Compound & Symmetry & Case & Functional & Work function Φ [eV] \\
\hline
V2In & I4/mmm & (110) surface, 6.7 Å film & DFT-LDA & 4.66 \\